First-principles data

formula; space group; system; theory; result
orthorhombic ZrNbP; Pnma, no. 62; biaxially strained by +2.4% in the (001) plane; DFT-PBEsol; "maximum first-shell Nb–neighbour separation r_max 2.806 Å; lattice strain Δd/d_0 of the (001) planes -1.438 %"
monoclinic ordered LiTa0.5Nb0.5O3; C2, no. 5; biaxially strained by -0.75% in the (001) plane; DFT (LDA); "maximum first-shell Nb–neighbour separation r_max 2.003 Å; lattice strain Δd/d_0 of the (001) planes -0.084 %"
monoclinic ordered Ta0.25Nb0.75N; C2/m, no. 12; at 10 GPa; DFT-r2SCAN; "maximum first-shell Nb–neighbour separation r_max 2.323 Å; relative volume change -2.943 %"
orthorhombic NbWMo2; Cmm2, no. 35; -; DFT-PBE; maximum first-shell Nb–neighbour separation r_max 3.251 Å